Task: estimate the hybrid DFT (HSE06) result for the (Si_Hf + F_O) complex in ferroelectric orthorhombic HfO₂ (charge 0, spin 1/2, on the O site with 3 Hf at a mean 2.10 Å, about C1 symmetry, nucleus: Si with 3 O at 1.69 to 1.72 Å, part of the defect and with the most spin) (remark: this charge is never the stable one; the electron may be partly the host's own).
Answer: net spin on the atom (in its Voronoi cell) 0.599 electrons, net s spin on the atom (in its PAW sphere) 0.180 electrons, net p spin on the atom (in its PAW sphere) 0.165 electrons and net d spin on the atom (in its PAW sphere) 0.013 electrons

Q: What does RPBE give for C diffusion along the coincidence interface of Ir(111) with TiN(001) (16:11 supercell match, relative rotation 4.3°, with the strain (3.6% and 0.3%) applied to TiN) (remark: the same calculation in r2SCAN missed its lab check; an idealized interface)?
A: The energy of the substitutional C above the most stable state of C there is 1.76 eV and the energy of the interstitial C above the most stable state of C there is 0.00 eV.

Task: estimate the r2SCAN on HSE06 geometries result for the (Zn_Ga + Mn_Ga) complex in hexagonal GaN (charge 0, spin 3/2, about Cs symmetry, nucleus: Ga with 4 N at 1.94 to 1.98 Å, 3.18 Å from the atom with the most spin, mean of 2 alike).
Answer: quadrupole coupling eQVzz/h of ⁶⁹Ga 7.95 MHz and net spin on the atom (in its Voronoi cell) 0.006 electrons

Q: What does r2SCAN ΔSCF on r2SCAN+rVV10 geometries give for an F atom (bonded to W; F-W 1.84 Å; one of 2 alike) of intact adsorbed WF6 on Al(111) (clean surface) (θ = 0.91 nm⁻²) (remark: its lab check passed, but had no case like this; partly dissociated, with a bond stretched by over 18%; at best metastable, as a reacted form is lower)?
A: The core-level F 1s binding energy (from the Fermi level, calibrated to one measured line) is 684.36 eV.